Within RPBE//rev-vdW-DF2, Cp adsorbed on Al/Ni-terminated NiAl(110) precovered with 3.7 I per nm² (1.64 nm² cell) (remark: the same calculation in rev-vdW-DF2 missed its lab check on clean surfaces) is found to have a formation energy (against CH4(g) and H2(g)) of 7.13 eV.
S on Sb's site in zinc-blende GaSb [F-43m] (in the growth that favours it most, with chemical potentials relative to the elements of -1.13 eV for S and 0 eV for Sb) was studied in r2SCAN+rVV10 with HSE06 band edges (remark: an unsure finite-size correction; not checked against measurements), where its formation energy with Fermi level at valence band top (charge +1) equals 0.75 eV, its formation energy with Fermi level at valence band top (charge -1) equals 2.66 eV and its formation energy with Fermi level in mid gap equals 1.19 eV.
Within DD-RSH-CAM, the Na_i defect in sphalerite zinc telluride is found to have a distance from the Na atom to its nearest neighbour, Zn (charge +1) of 2.81 Å.
Within B2GP-PLYP-D3(BJ)//ωB97X-D3(BJ), the Cl⁻ + Hf(OH)⁺ ion-pair channel of gas-phase HfCl(OH) under electron impact (remark: not checked against measurements; the spin-orbit correction may lower a closed shell slightly too much) is found to have a thermochemical threshold energy at 0 K of 8.17 eV.
Within rev-vdW-DF2//r2SCAN+rVV10, SiMe3(OMe) adsorbed on bare α-MoO3(010) (coverage 0.77 per nm², intact) (remark: not checked against measurements; at best metastable, as a reacted form is lower in r2SCAN+rVV10) is found to have an adsorption energy (negative if bound) of -0.29 eV.
Within transition-state theory with Eckart tunneling on PBE0-D3(BJ)//ωB97X-D3(BJ), the gas-phase reaction Al(CH3)3 + Si(NH2)4 → Al(NHSi(NH2)3)(CH3)2 + CH4 (second reactant: a molecular model of an amino group; surface modeled: silicon nitride) (remark: not checked against measurements) is found to have a log10 of the rate constant in cm³ molecule⁻¹ s⁻¹ (100 °C, high-pressure limit) of -15.1, a log10 of the rate constant in cm³ molecule⁻¹ s⁻¹ (200 °C, high-pressure limit) of -15.0, a log10 of the rate constant in cm³ molecule⁻¹ s⁻¹ (300 °C, high-pressure limit) of -14.8 and a log10 of the rate constant in cm³ molecule⁻¹ s⁻¹ (400 °C, high-pressure limit) of -14.7.
Within transition-state theory on CCSD(T)//PBE0-D3(BJ), the gas-phase reaction HfCp(NMe2)3 + HF → HfCpF(NMe2)2 + HNMe2 (remark: not checked against measurements; the reactants first form a complex; the barrier from the reactants' complex may be much higher) is found to have a log10 of the rate per molecule in s⁻¹ under 100 Pa of the co-reactant (200 °C) of 6.4, a log10 of the rate per molecule in s⁻¹ under 100 Pa of the co-reactant (300 °C) of 5.7 and a log10 of the rate per molecule in s⁻¹ under 100 Pa of the co-reactant (400 °C) of 5.1.
Within r2SCAN+rVV10//rev-vdW-DF2, the reaction ScI3* + H* → ScI2* + HI* on Sc/Si-terminated ScSi(010) (axes c < a < b) (remark: this method puts whole depositions too far uphill) is found to have a reaction energy (each species adsorbed separately) of 2.93 eV.